DFT results

Compound & Symmetry & System & Theory & V/N [Å³ per atom] \\
\hline
Ga$_3$AlSb$_4$ & Amm2 & -1.2% uniaxial strain along [001] & SOGGA & 28.3 \\
Na$_3$Ba$_2$CaP$_2$As & Amm2 & - & AM05 & 26.8 \\